First-principles data

We ran r2SCAN+U on orthorhombic Mn<sub>2</sub>GeO<sub>4</sub> in Pnma and found that its oxygen evolution overpotential η is 0.60 V, its free energy change from *OH to *O is 1.39 eV, its OH adsorption free energy is 0.53 eV and its absolute deviation of the OH* → O* reaction free energy from 1.6 eV is 0.21 eV. We ran r2SCAN+U on ilmenite-type MnGeO<sub>3</sub> in R-3 and found that its oxygen evolution overpotential η is 0.57 V, its free energy change from *OH to *O is 1.80 eV, its OH adsorption free energy is 0.85 eV and its absolute deviation of the OH* → O* reaction free energy from 1.6 eV is 0.20 eV.